K₂CdSiSe₄ (I4̄2m), lattice parameters set to Ag₂CdSiSe₄ values; HSE06; calculated smallest direct gap 2.705 eV
ordered Sc₀.₂₅Ga₀.₂₅Al₀.₅N (Pmm2); mBEEF (remark: doubtful); hole conductivity effective mass (directional harmonic mean) 2.171 mₑ
FrBe₂BO₃F₂ (R32); PBEsol; elastic modulus C13 26.62 GPa; elastic modulus C33 46.35 GPa; elastic modulus C44 19.91 GPa; Hill-averaged Poisson ratio 0.247; polycrystalline P-wave velocity 4.835 km s⁻¹; speed of sound (shear waves, polycrystal) 2.804 km s⁻¹
InAl₂P₂As (I4̄m2), -3.6% axial strain along [110] at fixed cross-section; r2SCAN; energy difference ΔE with respect to the unstrained lattice 11.15 meV per atom; axial stress under uniaxial loading (tensile positive) -4.356 GPa